Simulation summary

compound, symmetry, method, elastic constant (C11) [GPa], elastic constant (C12) [GPa], elastic constant (C13) [GPa], elastic constant (C33) [GPa], elastic constant (C44) [GPa], elastic constant (C14) [GPa]
Al₃Cu₂Rh, P3̄m1, r2SCAN meta-GGA, 287, 113, 83.8, 314, 61.1, 32.8